{"formula": "tetragonal La2Ag3GaAl4", "sg": "P-4m2, No. 115", "xc": "DFT-r2SCAN", "mean Bader basin volume (La) [Å³]": 23.4, "mean Bader basin volume (Ag) [Å³]": 28.7, "mean Bader basin volume (Ga) [Å³]": 24.5, "mean Bader basin volume (Al) [Å³]": 13.5}
{"formula": "orthorhombic Sc3Si", "sg": "Pnma, No. 62", "xc": "DFT-r2SCAN", "mean Bader basin volume (Sc) [Å³]": 17.4, "mean Bader basin volume (Si) [Å³]": 35.4}
{"formula": "monoclinic SrCa5P4", "sg": "C2/m, No. 12", "xc": "r2SCAN+rVV10", "mean Bader basin volume (Sr) [Å³]": 19.9, "mean Bader basin volume (Ca) [Å³]": 15.6, "mean Bader basin volume (P) [Å³]": 43.5}
{"formula": "penroseite (nickel diselenide)", "xc": "DFT-r2SCAN", "mean Bader basin volume (Ni) [Å³]": 11.5, "mean Bader basin volume (Se) [Å³]": 21.7}
{"formula": "trigonal NiCr2Te6", "sg": "P-31m, No. 162", "xc": "r2SCAN+rVV10", "mean Bader basin volume (Ni) [Å³]": 12.5, "mean Bader basin volume (Cr) [Å³]": 12.0, "mean Bader basin volume (Te) [Å³]": 32.1}
{"formula": "orthorhombic NaBa2TcN4", "sg": "Pmmn, No. 59", "xc": "DFT-r2SCAN", "mean Bader basin volume (Na) [Å³]": 9.8, "mean Bader basin volume (Ba) [Å³]": 26.5, "mean Bader basin volume (Tc) [Å³]": 12.4, "mean Bader basin volume (N) [Å³]": 18.9}
{"formula": "monoclinic Rb2SiSeS2", "sg": "C2/m, No. 12", "xc": "r2SCAN+rVV10", "mean Bader basin volume (Rb) [Å³]": 28.8, "mean Bader basin volume (Si) [Å³]": 6.7, "mean Bader basin volume (Se) [Å³]": 43.5, "mean Bader basin volume (S) [Å³]": 36.5}
{"formula": "orthorhombic AgHgPO4", "sg": "Fdd2, No. 43", "xc": "DFT-r2SCAN", "mean Bader basin volume (Ag) [Å³]": 18.9, "mean Bader basin volume (Hg) [Å³]": 18.9, "mean Bader basin volume (P) [Å³]": 2.9, "mean Bader basin volume (O) [Å³]": 13.8}
{"formula": "monoclinic RbAuSe3", "sg": "C2/c, No. 15", "xc": "r2SCAN+rVV10", "mean Bader basin volume (Rb) [Å³]": 28.1, "mean Bader basin volume (Au) [Å³]": 29.2, "mean Bader basin volume (Se) [Å³]": 30.3}
{"formula": "tetragonal Sr2Au4In3Bi", "sg": "P-4m2, No. 115", "xc": "DFT-r2SCAN", "mean Bader basin volume (Sr) [Å³]": 21.0, "mean Bader basin volume (Au) [Å³]": 29.7, "mean Bader basin volume (In) [Å³]": 22.8, "mean Bader basin volume (Bi) [Å³]": 29.8}
{"formula": "monoclinic NaIBr", "sg": "C2/m, No. 12", "xc": "r2SCAN+rVV10", "mean Bader basin volume (Na) [Å³]": 10.2, "mean Bader basin volume (I) [Å³]": 46.7, "mean Bader basin volume (Br) [Å³]": 40.5}
{"formula": "C11H15N3O6", "sg": "P-1", "xc": "r2SCAN+rVV10", "mean Bader basin volume (C) [Å³]": 9.6, "mean Bader basin volume (H) [Å³]": 4.1, "mean Bader basin volume (O) [Å³]": 17.0, "mean Bader basin volume (N) [Å³]": 11.1}
{"formula": "Mg3Al4Ge2", "sg": "P-62m", "xc": "DFT-r2SCAN", "mean Bader basin volume (Mg) [Å³]": 6.8, "mean Bader basin volume (Al) [Å³]": 18.2, "mean Bader basin volume (Ge) [Å³]": 36.5}
{"formula": "cubic Pt3In7", "sg": "Im-3m, No. 229", "xc": "DFT-r2SCAN", "mean Bader basin volume (Pt) [Å³]": 23.7, "mean Bader basin volume (In) [Å³]": 20.5}
{"formula": "ZrPTe", "sg": "Immm", "xc": "DFT-r2SCAN", "mean Bader basin volume (Zr) [Å³]": 14.0, "mean Bader basin volume (P) [Å³]": 23.7, "mean Bader basin volume (Te) [Å³]": 32.4}
{"formula": "Na3PaU2S6", "sg": "C2/m", "xc": "DFT-r2SCAN", "mean Bader basin volume (Na) [Å³]": 9.2, "mean Bader basin volume (Pa) [Å³]": 20.7, "mean Bader basin volume (U) [Å³]": 21.4, "mean Bader basin volume (S) [Å³]": 31.0}
{"formula": "Mn2NiZnN", "sg": "P4/mmm", "xc": "DFT-r2SCAN", "mean Bader basin volume (Mn) [Å³]": 11.1, "mean Bader basin volume (Ni) [Å³]": 12.0, "mean Bader basin volume (Zn) [Å³]": 15.0, "mean Bader basin volume (N) [Å³]": 8.9}
{"formula": "monoclinic Sr6Mg7H26", "sg": "C2/m, No. 12", "xc": "DFT-r2SCAN", "mean Bader basin volume (Sr) [Å³]": 18.7, "mean Bader basin volume (Mg) [Å³]": 5.7, "mean Bader basin volume (H) [Å³]": 11.9}
{"formula": "rhombohedral lanthanum titanium trioxide (LaTiO3)", "sg": "R-3c, No. 167", "xc": "r2SCAN+U", "mean Bader basin volume (La) [Å³]": 17.8, "mean Bader basin volume (Ti) [Å³]": 7.8, "mean Bader basin volume (O) [Å³]": 12.4}
{"formula": "tetragonal Pd5AgS", "sg": "P4/mmm, No. 123", "xc": "DFT-r2SCAN", "mean Bader basin volume (Pd) [Å³]": 15.9, "mean Bader basin volume (Ag) [Å³]": 15.3, "mean Bader basin volume (S) [Å³]": 13.4}
{"formula": "monoclinic SrSb2S4", "sg": "Cc, No. 9", "xc": "r2SCAN+rVV10", "mean Bader basin volume (Sr) [Å³]": 19.0, "mean Bader basin volume (Sb) [Å³]": 22.0, "mean Bader basin volume (S) [Å³]": 28.9}
{"formula": "Sc3Cu2In4", "sg": "C2/m", "xc": "DFT-r2SCAN", "mean Bader basin volume (Sc) [Å³]": 12.9, "mean Bader basin volume (Cu) [Å³]": 18.9, "mean Bader basin volume (In) [Å³]": 25.9}
{"formula": "orthorhombic Cu8ZnIn2", "sg": "Immm, No. 71", "xc": "DFT-r2SCAN", "mean Bader basin volume (Cu) [Å³]": 12.9, "mean Bader basin volume (Zn) [Å³]": 11.7, "mean Bader basin volume (In) [Å³]": 18.5}
{"formula": "CuSe3Br", "sg": "Pmna", "xc": "DFT-r2SCAN", "mean Bader basin volume (Cu) [Å³]": 15.0, "mean Bader basin volume (Se) [Å³]": 28.1, "mean Bader basin volume (Br) [Å³]": 33.1}